First-principles data

When V2Pd (P4/nmm) is calculated with PBEsol, the elastic stiffness coefficient c33 is 254.0 GPa, the elastic stiffness coefficient c44 is 50.34 GPa, the Poisson's ratio νH in the Hill approximation is 0.372, the polycrystalline longitudinal sound velocity is 5.684 km/s, the transverse sound velocity vt of the polycrystalline aggregate is 2.567 km/s and the Debye temperature (elastic) is 361.9 K. We ran SevenNet-l3i5 (machine-learned potential) on Ba2PtZnN (P4/mmm) and found that its lowest ω_opt(Γ) (< 0 if imaginary) is 44.88 cm^-1. When TaV3Pd4 (I4mm) is calculated with PET-OMat-S (machine-learned potential), the Voigt–Reuss–Hill shear modulus is 33.41 GPa, the Young's modulus (Voigt–Reuss–Hill average) is 94.40 GPa, the highest zone-center phonon frequency of the computed cell is 248.7 cm^-1, the formation energy referenced to the P4/nmm phases of TaPd and VPd is 16.42 meV per atom, the Poisson's ratio νH in the Hill approximation is 0.413 and the polycrystalline longitudinal sound velocity is 4.631 km/s. We ran PBEsol on chromium mononitride (P-6m2) and found that its Debye temperature (elastic) is 1003 K.